Simulation summary

TlSr2SbO6 (P21/c) by DFT (r2SCAN) => ΔHf -2.1 eV/atom
Ba3Os2Tc2O12 (R-3m) by DFT (r2SCAN) => calculated energy gap 0.9 eV